Computed values

ZrPtAg (I4mm, no. 107) | hybrid DFT (HSE06) (remark: without LO-TO splitting) | highest Γ-point phonon frequency 209 cm^-1
Ru4Ni2AlIn5 (I4/mmm, no. 139) | DFT (r2SCAN) (remark: without LO-TO splitting) | highest Γ-point phonon frequency 264 cm^-1
RbNaI2O6 (Pm, no. 6) | DFT (PBEsol) (remark: without LO-TO splitting) | highest Γ-point phonon frequency 768 cm^-1
spinel CdIn2O4 (Fd-3m), +2.4% biaxial strain in the (111) plane | PBEsol+D3(BJ) (remark: without LO-TO splitting) | highest Γ-point phonon frequency 575 cm^-1
La2CN2O2 (P-3m1) | DFT (PBEsol) (remark: without LO-TO splitting) | highest Γ-point phonon frequency 2097 cm^-1
LaSc2N (R-3m) | hybrid DFT (HSE06) (remark: without LO-TO splitting) | highest Γ-point phonon frequency 419 cm^-1
InAsO2 (R-3m) | SevenNet-l3i5 (machine-learned potential) (remark: without LO-TO splitting) | highest Γ-point phonon frequency 476 cm^-1
Ra2AsI (R-3m, no. 166), -3% [11-20] uniaxial strain | DFT (PBEsol) (remark: without LO-TO splitting) | highest Γ-point phonon frequency 133 cm^-1